DFT results

Task: estimate the PBEsol result for CuPt-ordered InP$_{0.5}$As$_{0.5}$.
Answer: volume 27 Å³/atom